First-principles data

Ta$_{2}$CoRhGe$_{2}$ (space group Pm, #6) / r2SCAN / number of electrons in occupied 4s states per Ge atom 1.4 / centroid of the occupied Ge 4s PDOS (E$_{VBM}$ = 0) -9.00 eV / number of electrons in occupied 4p states per Ge atom 3.1 / centroid of the occupied Ge 4p PDOS (E$_{VBM}$ = 0) -3.07 eV
Ca$_{2}$Pt$_{7}$GaP$_{3}$ (space group I-4m2, #119) / r2SCAN / interband contribution to ε$_{2}$ at 0.5 eV 35 / interband contribution to ε$_{2}$ at 0.75 eV 28 / interband contribution to ε$_{2}$ at 1 eV 33 / interband contribution to ε$_{2}$ at 1.25 eV 29 / interband contribution to ε$_{2}$ at 1.5 eV 34 / interband contribution to ε$_{2}$ at 2 eV 23
EuYRh2B2N2 (space group P4mm) / r2SCAN / spectral reflectance R(λ) at 450 nm 37 % / spectral reflectance R(λ) at 550 nm 44 % / spectral reflectance R(λ) at 633 nm 42 % / spectral reflectance R(λ) at 650 nm 43 %
BaNi$_{2}$S$_{3}$ (space group Cmcm, #63) / r2SCAN / principal component of the electric field gradient at the barium site 6.62 ×10²¹ V/m² / EFG asymmetry (Ba) 0.21 / magnitude of e²qQ/h at the Ba site 37.8 MHz / Ba NQR frequency ν$_{NQR}$ (highest line) 19.0 MHz / principal component of the electric field gradient at the nickel site 4.22 ×10²¹ V/m² / EFG asymmetry (Ni) 0.13